* C14H20O8 [C2]: r²SCAN+rVV10 shifted to the HSE06 gap refractive index at long wavelengths 1.57, electronic permittivity 2.46, refractive index at 589 nm 1.58, birefringence at long wavelengths 0.051, birefringence at 589 nm 0.054, Abbe number 70
* Sr$_5$N$_2$Se$_2$ [C2/m, #12]: r²SCAN+rVV10 shifted to the HSE06 gap refractive index at long wavelengths 2.30, electronic permittivity 5.29, refractive index at 589 nm 2.59, birefringence at long wavelengths 0.098, birefringence at 589 nm 0.171, onset of direct absorption at 1 per μm 1.97 eV
* Rb$_3$K$_3$Se$_4$S$_2$ [P$\bar{6}$2m, #189]: r²SCAN+rVV10 shifted to the HSE06 gap refractive index at long wavelengths 1.86, electronic permittivity 3.44, refractive index at 589 nm 1.93, birefringence at long wavelengths 0.307, birefringence at 589 nm 0.351, onset of direct absorption at 1 per μm 4.08 eV
* Fr$_2$AgAmBr$_6$ [Fm$\bar{3}$m, #225]: r²SCAN+rVV10 shifted to the HSE06 gap refractive index at long wavelengths 1.90, electronic permittivity 3.61, refractive index at 589 nm 2.16, onset of direct absorption at 1 per μm 2.06 eV, theoretical onset above band gap 0.06 eV, onset of direct absorption at 10 per μm 2.95 eV
* TlBe$_2$PuF$_8$ [R$\bar{3}$, #148]: r²SCAN shifted to the HSE06 gap refractive index at long wavelengths 1.50, electronic permittivity 2.26, refractive index at 589 nm 1.51, birefringence at long wavelengths 0.005, birefringence at 589 nm 0.005, Abbe number 73
* ZnSiF$_6$·6H$_2$O [R$\bar{3}$, #148]: r²SCAN+rVV10 shifted to the HSE06 gap refractive index at long wavelengths 1.41, electronic permittivity 1.98, refractive index at 589 nm 1.41, birefringence at long wavelengths 0.010, birefringence at 589 nm 0.010, Abbe number 110; vs experiment: refractive index 1.3824
* (NH$_4$)$_2$FeF$_5$·H$_2$O [Pbcn, #60]: r²SCAN+U+rVV10 shifted to the HSE06 gap refractive index at long wavelengths 1.45, electronic permittivity 2.11, refractive index at 589 nm 1.47, birefringence at long wavelengths 0.036, birefringence at 589 nm 0.038, Abbe number 57
* FrMnFeF6 [Imma]: r²SCAN+U shifted to the HSE06 gap refractive index at long wavelengths 1.62, electronic permittivity 2.62, refractive index at 589 nm 1.74, birefringence at long wavelengths 0.068, birefringence at 589 nm 0.255, onset of direct absorption at 1 per μm 1.98 eV